With DFT-PBEsol, we obtain for La3RhSe2 (#139) (remark: without LO-TO splitting) a top zone-centre optical mode of 175 1/cm.
With SevenNet-0 (machine-learned potential), we obtain for Ti3Ni3PtSb4 (#8) (remark: without LO-TO splitting) a top zone-centre optical mode of 245 1/cm.